Computed values

Compound, Case, Method, Remark, Result
H interstitial near the interface of fully strained In0.5Ga0.5As on InP(001), "3.1 Å from interface 1 on the In0.5Ga0.5As side, binds 1 As when charged +1 and 1 Ga when charged -1", HISS, one site in one model; the same calculation in HSE06 missed its lab check, effective correlation energy U (charge 0) -0.67 eV
interstitial H near the interface of orthorhombic Hf0.5Zr0.5O2(100) on amorphous Al2O3, "0.1 Å into the amorphous Al2O3 from interface 1, bonded to 1 O at charge +1, bonded to 2 Al at charge -1", TASK, "one site in one model; the H stays a proton, with its electrons on the stack's own atoms; its depth differs with its charge; the same calculation in HSE06 missed its lab check", effective correlation energy U (charge 0) -2.82 eV
an O vacancy near the interface of amorphous Al2O3 on bixbyite In2O3(001), "1.1 Å into the amorphous Al2O3 from interface 2, at a site bonded to 3 Al + 1 In", TASK, one site in one model; a nearby site is lower; a lower state of another sort isn't counted; not converged with the cell's size; a charge may be bound only by the small cell; a lower structure may be missing; the same calculation in HSE06 missed its lab check, effective correlation energy U (charge +1) -0.86 eV
H interstitial near the interface of SiO2 and Si0.5Ge0.5(001) strained to Si, "amorphous SiO2 layer, 1.1 Å away from interface 2, bonded to 2 silicon atom(s) when the charge is +1 and 1 when it is -1", HISS, one site in one model; its rebonding leaves an atom further out short of a bond; its depth differs with its charge; the same calculation in HSE06 missed its lab check, effective correlation energy U (charge 0) 0.18 eV
Ga vacancy near the Al2O3/In0.5Ga0.5As(001) (As-terminated) interface, "depth 5.4 Å in In0.5Ga0.5As from interface 2, the lower (001) In0.5Ga0.5As face, As-terminated, in contact with Al2O3, bonded to 4 As", r²SCAN, one site in one model; the defect moves or rebonds away from this site; includes a wider rearrangement of the stack; not converged with the cell's size; the same calculation in HSE06 missed its lab check, effective correlation energy U (charge 0) -0.30 eV
Ge interstitial near the interface between HfO2/SiO2 and Si0.75Ge0.25(001) strained to Si, "0.9 Å into the Si0.75Ge0.25 from interface 4, the lower (001) face of Si0.75Ge0.25 against SiO2, bonded to 3 O at charge +2, bonded to 2 Si at charge -1", r²SCAN, one site in one model; the same calculation in HSE06 missed its lab check, effective correlation energy U (charge 0) 2.14 eV; effective correlation energy U (charge -1) 1.00 eV
N_O point defect close to the interface of amorphous HfO2 on amorphous InGa3Zn2O8, "at a depth of 2.3 Å in amorphous InGa3Zn2O8 from interface 1, with 2 Ga and 1 In nearest neighbors", HISS, one site in one model; includes a wider rearrangement of the stack; not converged with the cell's size; the same calculation in HSE06 missed its lab check, effective correlation energy U (charge +2) -0.24 eV; effective correlation energy U (charge +1) 0.00 eV; effective correlation energy U (charge 0) 0.82 eV
O-vacancy defect near the interface between HfO2 and GaN(0001), "interface 1, GaN (0001) (Ga face)/amorphous HfO2, d = 3.7 Å into the HfO2, site bonded to 3 Hf atoms", r²SCAN, one site in one model; includes a wider rearrangement of the stack; not converged with the cell's size; a lower structure may be missing; the same calculation in HSE06 missed its lab check, effective correlation energy U (charge +1) -0.61 eV
Cu on Si's site near the interface of pseudomorphic Si0.75Ge0.25 on Si(001), "2.0 Å inside the Si0.75Ge0.25 layer from interface no. 1, 4-fold Si coordination", HSE06, one site in one model, effective correlation energy U (charge 0) 0.27 eV; effective correlation energy U (charge -1) 0.50 eV; effective correlation energy U (charge -2) 0.35 eV
near-interface V_Si for SiO2 on polar-face 4H-SiC (model 3), "in 4H-SiC at 0.6 Å from interface 1, the Si-face (0001) side contacting SiO2, (3C, 1O)-coordinated site", r²SCAN, one site in one model; the defect moves or rebonds away from this site; includes a wider rearrangement of the stack; the same calculation in HSE06 missed its lab check, effective correlation energy U (charge -1) -0.26 eV
O vacancy in the vicinity of the a-SiO2/a-La2O3 interface, "d = 3.3 Å from interface 1 into a-SiO2, local coordination 2 × Si", HSE06, one site in one model; this method missed its lab check, effective correlation energy U (charge +1) -0.86 eV; effective correlation energy U (charge 0) 3.99 eV
Ga vacancy near the interface of coherently strained Al0.25Ga0.75N on GaN(0001), "1.6 Å inside GaN from its N-polar (000-1) interface with Al0.25Ga0.75N (interface 2), bonded to 4 N", HSE06, one site in one model; the defect moves or rebonds away from this site; this method missed its lab check, effective correlation energy U (charge +3) 0.96 eV
an O vacancy near the interface of amorphous La2O3 on amorphous HfO2, "5.2 Å into the amorphous HfO2 from interface 2, at a site bonded to 3 Hf", r²SCAN, one site in one model; includes a wider rearrangement of the stack; not converged with the cell's size; the same calculation in HSE06 missed its lab check, effective correlation energy U (charge 0) 0.57 eV
an O vacancy near the interface of Al2O3 on In-terminated InP(001), "4.6 Å into the amorphous Al2O3 from interface 1, the upper cation-terminated (001) face of InP against Al2O3, at a site bonded to 3 Al", HSE06, one site in one model; a charge may be bound only by the small cell; a lower structure may be missing; this method missed its lab check, effective correlation energy U (charge +1) -0.30 eV
Si-site vacancy close to the SiO2/Si0.75Ge0.25(001) interface with relaxed Si0.75Ge0.25, "1.2 Å into the Si0.75Ge0.25 from interface 1, at a site bonded to 1 Ge + 1 O + 2 Si", HSE06, one site in one model; includes a wider rearrangement of the stack; its rebonding leaves an atom further out short of a bond; not converged with the cell's size; this method missed its lab check, effective correlation energy U (charge -1) 0.09 eV
missing Si atom close to the SiO2/Si(111) heterointerface, "1.9 Å into the Si from interface 1, at a site bonded to 4 Si", TASK, one site in one model; a nearby site is lower; a lower state of another sort isn't counted; the same calculation in HSE06 missed its lab check, effective correlation energy U (charge +1) 0.19 eV; effective correlation energy U (charge 0) 1.08 eV
gallium vacancy near the interface of SiO2 with the two polar faces of GaN, "3.3 Å inside GaN from its Ga-polar (0001) interface with SiO2 (interface 1), bonded to 4 N", HSE06, one site in one model; a broken-symmetry spin state; this method missed its lab check, effective correlation energy U (charge 0) 0.58 eV
Si vacancy near the interface of HfO2/SiO2 on Si (110), "0.8 Å into the Si from interface 1, the upper (110) face of Si against SiO2, at a site bonded to 1 O + 3 Si", HSE06, one site in one model; includes a wider rearrangement of the stack; this method missed its lab check, effective correlation energy U (charge +1) -0.17 eV
N_O point defect close to the interface of amorphous Al2O3 on amorphous InGaZn4O7, "d = 2.2 Å from interface 1 into a-InGaZn4O7, local coordination 4 × Zn", HISS, one site in one model; the same calculation in HSE06 missed its lab check, effective correlation energy U (charge 0) 1.19 eV
Si on Hf's site near the interface of Hf0.5Zr0.5O2/SiO2 on Si(001), "0.8 Å into the amorphous SiO2 from interface 2, the first interface of SiO2 with Hf0.5Zr0.5O2, at a site bonded to 5 O", HSE06, one site in one model; includes a wider rearrangement of the stack; not converged with the cell's size; this method missed its lab check, effective correlation energy U (charge -1) -1.72 eV
a P vacancy near the interface of HfO2 on In-terminated InP(001), "2.0 Å into the InP from interface 2, the lower cation-terminated (001) face of InP against HfO2, at a site bonded to 4 In", TASK, one site in one model; the defect moves or rebonds away from this site; includes a wider rearrangement of the stack; not converged with the cell's size; the same calculation in HSE06 missed its lab check, effective correlation energy U (charge -2) -0.17 eV; effective correlation energy U (charge -3) 0.69 eV
gallium vacancy near the interface of SiO2 with the two polar faces of Al0.25Ga0.75N, "5.8 Å deep in Al0.25Ga0.75N, measured from interface 1 (metal-polar (0001) face of Al0.25Ga0.75N against SiO2), 4 N neighbours", HSE06, one site in one model; not converged with the cell's size; an unsure charge correction; this method missed its lab check, effective correlation energy U (charge -2) 0.45 eV
As vacancy near the interface of pseudomorphic In0.5Al0.5As on In0.5Ga0.5As(001), "depth in In0.5Al0.5As = 5.1 Å relative to interface 1, first-shell neighbours 2×Al, 2×In", HSE06, one site in one model; the defect moves or rebonds away from this site; includes a wider rearrangement of the stack; not converged with the cell's size; this method missed its lab check, effective correlation energy U (charge -2) -0.20 eV
Al vacancy near the interface of pseudomorphic Al0.5Ga0.5N on GaN(0001), "1.0 Å into Al0.5Ga0.5N from interface 2, the N-polarity (000-1) surface of GaN adjoining Al0.5Ga0.5N, 4 N first neighbours", HSE06, one site in one model; the defect moves or rebonds away from this site; a broken-symmetry spin state; this method missed its lab check, effective correlation energy U (charge +1) -0.04 eV
missing Si atom close to the Si2N2O/Si(001) heterointerface, "0.9 Å into the Si from interface 1, at a site bonded to 2 N + 2 Si", HISS, one site in one model; a nearby site is lower; a lower state of another sort isn't counted; includes a wider rearrangement of the stack; the carrier is trapped on other atoms nearby; its rebonding leaves an atom further out short of a bond; the same calculation in HSE06 missed its lab check, effective correlation energy U (charge +1) 0.29 eV; effective correlation energy U (charge 0) 0.53 eV; effective correlation energy U (charge -1) 0.44 eV
near-interface W_Si in the SiO2/Si3N4 system, "at a depth of 1.2 Å in amorphous SiO2 from interface 2, with 1 N and 3 O nearest neighbors", TASK, one site in one model; includes a wider rearrangement of the stack; the same calculation in HSE06 missed its lab check, effective correlation energy U (charge 0) 2.11 eV
N on O's site near the interface of amorphous Al2O3 on amorphous InGaZnO4, "0.6 Å into the amorphous InGaZnO4 from interface 2, at a site bonded to 1 Al + 1 Ga + 1 In", HISS, one site in one model; not converged with the cell's size; the same calculation in HSE06 missed its lab check, effective correlation energy U (charge 0) 0.34 eV
As substituting for Ga near the interface of HfO2 on GaAs(110), "distance into GaAs from interface 2 of 1.1 Å, interface 2 being the lower (110) face of GaAs against HfO2, neighbours 3 As + 1 O", r²SCAN, one site in one model; includes a wider rearrangement of the stack; the defect moves or rebonds away from this site; not converged with the cell's size; the same calculation in HSE06 missed its lab check, effective correlation energy U (charge -1) -0.47 eV; effective correlation energy U (charge -2) 0.77 eV; effective correlation energy U (charge -3) 0.04 eV
an O vacancy near the interface of amorphous ZrO2 on amorphous SiO2, "4.0 Å into the amorphous ZrO2 from interface 2, at a site bonded to 3 Zr", r²SCAN, one site in one model; a nearby site is lower; a lower state of another sort isn't counted; a lower structure may be missing; the same calculation in HSE06 missed its lab check, effective correlation energy U (charge +1) 0.63 eV
interstitial O near the interfaces of ZrO2 on an interfacial SiO2 layer on Si(001), "in amorphous SiO2, 0.9 Å from interface 1 (SiO2 on the top Si(001) surface), bonded to 2 Si for q = +1 and 2 Si for q = -2", TASK, one site in one model; its rebonding leaves an atom further out short of a bond; the defect moves or rebonds away from this site; not converged with the cell's size; its depth differs with its charge; the same calculation in HSE06 missed its lab check, effective correlation energy U (charge -1) -2.18 eV
H_i in the interfacial region of GeO2 on Ge(001), "within amorphous GeO2, 0.3 Å off interface 2, attached to 1 O in charge state q = +1, to 1 Ge in charge state q = -1", r²SCAN, one site in one model; its rebonding leaves an atom further out short of a bond; the same calculation in HSE06 missed its lab check, effective correlation energy U (charge 0) -1.07 eV
near-interface V_Si under pseudomorphic Ge on the (001) face of Si, "3.4 Å into the Si from interface 1, at a site bonded to 4 Si", r²SCAN, one site in one model; a nearby site is lower; a lower state of another sort isn't counted; the defect moves or rebonds away from this site; the same calculation in HSE06 missed its lab check, effective correlation energy U (charge 0) 0.29 eV; effective correlation energy U (charge -1) 0.03 eV